According to rev-vdW-DF2, Mo3 S4 Se4 W1 (Pm) ((001) biaxial strain, ε = -1%) has a lattice constant a of 5.542 Å, a lattice constant b of 3.202 Å, a lattice constant c of 12.79 Å, a density of 6.700 g/cm³, a mean distance to the nearest neighbour of 2.448 Å and a shortest distance from S to its first shell of neighbours of 2.405 Å.